According to harmonic transition-state theory on optB88-vdW//rev-vdW-DF2, the H2O(a) + O(a) → 2 OH(a) step at the ruthenium (10-15) surface (remark: the same calculation in rev-vdW-DF2 missed its lab check on barriers; the barrier may be too low, as DFT didn't follow the whole path) has a log10 of the forward reaction rate per site in s⁻¹ at unit coverages and 200 °C of 7.9, a log10 of the forward reaction rate per site in s⁻¹ at unit coverages and 300 °C of 8.5, a log10 of the forward reaction rate per site in s⁻¹ at unit coverages and 400 °C of 8.9 and a lg(k_rev/s⁻¹) at 300 °C, site-normalised, unit coverages of 5.0. At the harmonic transition-state theory on rev-vdW-DF2 level, the reaction MoH2(cyclo[CCHCHCHCH])(Cp)* → MoH2(Cp)* + cyclo[CCHCHCHCH]* on Mo(110) (remark: this method missed its lab check on barriers) shows a log10(k1/s⁻¹), forward step, T = 200 °C of 5.1, a log10(k1/s⁻¹), forward step, T = 300 °C of 6.5, a log10(k1/s⁻¹), forward step, T = 400 °C of 7.4 and a lg(k_rev/s⁻¹) at 300 °C, site-normalised, unit coverages of 7.2.